Computed values

We ran rev-vdW-DF2 on the band of the bend of CH bonded to two C and Hf (mixed with the Si-O stretch of OH bonded to Si; the 5th highest in wavenumber of 6 such; 2 modes per cell) at the reacting site after the step O-H* + HfCp(NMe2)3 → O-Hf(C5H5)(NMe2)2* + HNMe2 on (101) surface of α-cristobalite SiO2 with 4.9 Q³ silanols/nm² (in-plane cell area of 1.6 nm²) (remark: not checked against measurements; the product may have lower forms) and found that its absolute IR intensity A per cell (E-field perpendicular to the surface) is 35 km/mol.
We ran PBEsol on the band of the Si-Si stretch of Si bonded to C, two Cl and Si (mixed with the symmetric Si-Cl stretch of Cl bonded to Si; motion of the slab's own bonds; one mode per cell) at the reacting site after the step Si-H* + Si(nPr)Cl3 → Si-Si(nPr)Cl2* + HCl on Si(100)-(2×1):H with one H bonded to each Si of every dimer (in-plane cell area of 1.2 nm²) (remark: not checked against measurements; the product may have lower forms; rough, from few k-points) and found that its infrared intensity per cell, sum of the two in-plane polarizations is 25 km/mol.